r2SCAN run on Sn on the Al site at the (112)[1-10] symmetric tilt grain boundary in θ-CuAl2, solute on the Al site 1.1 Å away from the interface plane, boundary area of 0.83 nm² per solute atom (remark: not checked against measurements) finished: segregation energy from a substitutional site in bulk CuAl2 (negative if bound) = 0.13 eV
r2SCAN run on In-Ga-Zn oxide (amorphous, 10:1:1 metal atomic ratio), In atom (bonded to 6 O; 3.80 Å from the defect) at an O vacancy holding one H (charge +1; as H on metal; the missing O was bonded to 4 In; nearest metals In at 2.1 Å, In at 2.1 Å, In at 2.5 Å, In at 2.9 Å and Zn at 3.7 Å) (remark: such values missed their lab check, which had only other elements; a learned potential made the glass) finished: quadrupole coupling C_Q of ¹¹⁵In = 239 MHz, field-gradient asymmetry η = 0.50
LAK on r2SCAN geometries run on amorphous InGaZnO4 (cooled at 3 K/ps), O atom (bonded to 2 In and 3 Zn; to 2 In and 2 Zn without the defect; 2.54 Å from the defect) at an O vacancy holding one H (charge -1; as H on metal; the missing O was bonded to 1 In, 1 Ga and 2 Zn; nearest metals Zn at 1.3 Å, Ga at 1.9 Å, Zn at 1.9 Å, In at 2.6 Å and Ga at 3.2 Å) (remark: such values missed their lab check; a learned potential made the glass; it may ionize in a larger cell; metals trap two of the electrons, and in HSE06 such forms are almost never as stable as charge +1) finished: quadrupole coupling C_Q of ¹⁷O = 0.64 MHz
transition-state theory with Eckart tunneling on ωB97M-V//ωB97X-D3(BJ) run on protolytic elimination of CH4 from Al(CH3)(NH2)2 + NH3 to form Al(NH2)3 in the gas phase (remark: this method missed its lab check on rates) finished: log10 of the reaction probability per collision (100 °C, high-pressure limit) = -11.0, log10 of the reaction probability per collision (200 °C, high-pressure limit) = -9.7, log10 of the reaction probability per collision (300 °C, high-pressure limit) = -8.7, log10 of the reaction probability per collision (400 °C, high-pressure limit) = -8.0
HSE06 on r2SCAN geometries run on CdTe (No. 216), interstitial Ag at the Te core of the Frank partial of interstitial type, 1/3⟨111⟩ partial dislocation, line along ⟨110⟩, fault in the (111) plane, core configuration of lowest energy found, periodic images of the defect 18.5 Å apart along the line (remark: not checked against measurements) finished: most stable charge state (at the core, Fermi level at mid-gap) = 1 e, most stable charge state (in the bulk, Fermi level at mid-gap) = 1 e
LAK ΔSCF on r2SCAN geometries run on amorphous In-Ga-Zn oxide (In:Ga:Zn = 1:2:1), Zn atom (neighbours O at 1.97, 1.99 and 2.08 Å; H at 1.60 Å; nearest metal Zn at 2.88 Å; 1.6 Å from the defect) at an O vacancy holding one H (charge -1; as H on metal; the missing O was bonded to 1 In and 2 Zn; nearest metals Zn at 1.7 Å, Zn at 1.9 Å, In at 2.3 Å, Ga at 3.3 Å and Ga at 3.7 Å) (remark: not checked against measurements; a learned potential made the glass; metals trap two of the electrons, and in HSE06 such forms are almost never as stable as charge +1; without the cell's charged background, about 0.2 eV higher per unit of positive charge) finished: core-level Zn 2p binding-energy shift (relative to its element's mean in the defect-free film) = 0.34 eV
r2SCAN on HSE06 geometries run on α-Al2O3, Ta interstitial, charge +2, spin 1/2, about Ci symmetry, nucleus: O with 4 Al at 1.88 to 2.21 Å and 1 Ta at 2.08 Å, 2.08 Å from the atom with the most spin, mean of 2 alike (remark: this charge is never the stable one; in a test radical the isotropic part was over 25% off the all-electron value) finished: isotropic ¹⁷O hyperfine coupling a = 0.29 MHz, axial ¹⁷O hyperfine coupling b (A∥ = a + 2b) = -3.87 MHz
TASK run on an In vacancy near the interface of pseudomorphic In0.5Ga0.5As on InP(001), 5.1 Å into the In0.5Ga0.5As from interface 1, at a site bonded to 4 As (remark: one site in one model; a metastable level in HSE06; the same calculation in HSE06 missed its lab check) finished: transition level above valence band of In0.5Ga0.5As (-1/-2) = 0.30 eV
DD-PBE0 on HSE06 geometries run on diamond cubic Si (No. 227), pair made of an Au substitutional and a Ga substitutional, charge -1, spin 1/2, about Cs symmetry, nucleus: Au with 3 Si at 2.36 to 2.39 Å and 1 Ga at 2.65 Å, part of the defect, 2.39 Å from the atom with the most spin finished: net spin on the atom (in its Voronoi cell) = 0.172 electrons
r2SCAN ΔSCF on r2SCAN+rVV10 geometries run on bare Co(0001) surface, C atom (in CH3N; bonded to 3 H and N) of the adsorbed product of the step NMe2* → NMe* + CH3* (earlier: NMe2 is adsorbed alone), adsorbed at a surface density of 1.19 × 10¹⁴ per cm² (remark: its lab check passed, but had no case like this; the product may have lower forms) finished: core-level C 1s binding energy (from the Fermi level, calibrated to one measured line) = 285.09 eV
transition-state theory on r2SCAN+rVV10 run on adsorbed Al monomer at a type-B step (triangular microfacet) on Au(111) (remark: this method missed its lab check on barriers; the adatom is metastable, as it's lower once it enters or rearranges the surface; a lower route may have been missed) finished: rate per path of hopping along the step's foot (25 °C) = 2.7e+09 s⁻¹, rate per path of hopping along the step's foot (100 °C) = 1.1e+10 s⁻¹, rate per path of hopping along the step's foot (250 °C) = 5.9e+10 s⁻¹, rate per path of hopping along the step's foot (400 °C) = 1.5e+11 s⁻¹
LC-ωPBE-D3(BJ)/SMD//B3LYP-D4 run on aqueous Si-N scission with the H3PO4/H3O⁺ pair as the etchant (Si(CH3)3-NHSiH3 cluster for SiCN), microsolvated by 3 additional H2O, c(preassociated etchant) = 1 mol/L, direct path without an adduct (remark: this method missed its lab check; ωB97M-V's Si-N barriers are far below those from measured etch rates) finished: Gibbs energy barrier at 25 °C (largest rise from the reactants or any minimum reached first) = 32.3 kJ/mol, log10 of the Eyring rate per bond in s⁻¹ (25 °C, 1 mol/L of preassociated etchant) = 7.1
LDA run on monoclinic P21/c Hf0.5Zr0.5O2 with 18.8% cation-site Ho doping and 4.69% of O sites vacant for charge compensation, unstressed, disorder represented by a single Hf13Zr13Ho6O61 quasirandom cell (remark: not checked against measurements) finished: shortest edge of the pseudocubic cell = 5.138 Å, middle edge of the pseudocubic cell = 5.172 Å, longest edge of the pseudocubic cell = 5.270 Å
RPBE//rev-vdW-DF2 run on dissociation of adsorbed CH3CH2OH into adsorbed CH2CH2OH and H on F-precovered Rh(111) (9.9 F atoms per nm²), A = 1.01 nm² finished: activation barrier from the adsorbed reactant = 1.46 eV, reverse activation barrier from the separately adsorbed products = 0.31 eV, energy of the transition state less that on the clean surface, both relative to the gas = -0.28 eV
LAK on r2SCAN geometries run on amorphous oxide of In and Zn in the atomic ratio 1:5, Zn atom (bonded to 4 O; 3.37 Å from the defect) at interstitial H (charge -1; as H on metal; nearest metals In at 1.8 Å, Zn at 1.8 Å, Zn at 2.8 Å, Zn at 2.9 Å and Zn at 3.0 Å) (remark: such values missed their lab check; a learned potential made the glass; usually not the lowest form at this charge) finished: quadrupole coupling C_Q of ⁶⁷Zn = 25.0 MHz
LDA run on (Ba, Ta):ZrO2, antipolar orthorhombic Pbca, Ba/(all cations) = 6.25%, Ta/(all cations) = 12.5%, unstressed, disorder represented by a single Zr26Ta4Ba2O64 quasirandom cell (remark: not checked against measurements) finished: energy relative to the polar Pca21 phase = -15.3 meV per formula unit
PBEsol on r2SCAN geometries run on RhSi (No. 62), Mo diffusion by exchange with a vacancy, Rh-site species + V_Rh pair, cell setting with b < a < c (remark: not checked against measurements; an upper bound; activation energies built on it missed their lab check) finished: migration barrier (along [010]) = 2.78 eV, upper bound on the migration barrier (within the (001) plane) = 2.97 eV, upper bound on the migration barrier (in all three dimensions) = 3.65 eV, top of the highest hop in which the guest moves (above the lowest guest-vacancy pair) = 2.95 eV
r2SCAN + T-matrix and Boltzmann transport run on 3C-SiC, C-site Cu, neutral charge state, spin moment 3 μB, defect density 1×10²⁰ cm⁻³ (remark: this method missed its lab check; leaves out scattering by the defect's spin or reorientation) finished: mean phonon-defect scattering rate (2 THz) = 0.60 ns⁻¹, mean phonon-defect scattering rate (3 THz) = 7.4 ns⁻¹, mean phonon-defect scattering rate (4 THz) = 370 ns⁻¹, mean phonon-defect scattering rate (6 THz) = 63 ns⁻¹, mean phonon-defect scattering rate (8 THz) = 100 ns⁻¹, mean phonon-defect scattering rate (12 THz) = 110 ns⁻¹
HSE06 + transition-state theory with r2SCAN prefactors run on interstitial H in amorphous Ga-Zn oxide (Ga:Zn = 5:1), 174-atom sample no. 5 (remark: a learned potential made the glass; the activation energy is too high, to judge by measurements) finished: log10 of the diffusivity's Arrhenius prefactor in cm²/s (charge +1, 100 to 400 °C) = -1.8
PBEsol run on WC (No. 187), randomly placed Mo atoms on W sites, concentration 24% on the tungsten sublattice, 11.8 per 100 sites overall finished: density = 14.2 g/cm³, volume change from the perfect crystal with as many sites (uncertain by 0.5 points or more) = -0.2 %
RPBE ΔSCF on r2SCAN+rVV10 geometries run on bare Cu(111) surface, O atom (bonded to C and Si, and to Cu of the surface; one of 2 alike) of intact adsorbed SiMe(OMe)3, adsorbed at a surface density of 1.14 × 10¹⁴ per cm² (remark: not checked against measurements; the hole is probably overscreened in this small cell) finished: core-level O 1s binding-energy shift (relative to O bonded to C and Si in gaseous SiMe(OMe)3, after adding the adsorbate-free surface's work function) = -0.27 eV
B3LYP-D4/C-PCM with no outer waters run on [Cr(C2H8N2)(OH)(H2O)3]²⁺ in aqueous solution, octahedral, quartet, ligand bound by 2 amine N; ligand, in any protonation state: ethylenediamine finished: bond length from Cr to the ligand's amine N = 2.068 Å, bond length from Cr to hydroxide = 1.869 Å, shortest bond length from Cr to water = 2.057 Å, longest bond length from Cr to water = 2.089 Å
r2SCAN run on In-Ga-Zn oxide (amorphous, 1:3:6 metal atomic ratio), In atom (neighbours O at 2.06, 2.09, 2.14, 2.16 and 2.33 Å; nearest metal In at 3.23 Å; 7.03 Å from the defect) at an O vacancy holding one H (charge 0; as H on metal; the missing O was bonded to 2 Ga and 1 Zn; nearest metals Ga at 1.7 Å, Zn at 2.0 Å, Ga at 2.3 Å, Zn at 3.2 Å and Ga at 3.3 Å) (remark: a learned potential made the glass; this form is never the stable one in HSE06) finished: net s spin on the atom (in its PAW sphere) = 0.003 electrons, net p spin on the atom (in its PAW sphere) = 0.002 electrons, net d spin on the atom (in its PAW sphere) = 0.001 electrons
r2SCAN run on CoSi2 (No. 225), Pd hopping between interstitial positions (remark: not checked against measurements; a structure wasn't relaxed in its final electronic state) finished: migration barrier (in all three dimensions) = 2.89 eV, solution energy at the highest saddle (against bulk Pd) = 2.80 eV, energy of the true interstitial above the lowest form, where it takes a host atom's site = 0.62 eV, migration barrier as a true interstitial, never resting on a host atom's site = 4.06 eV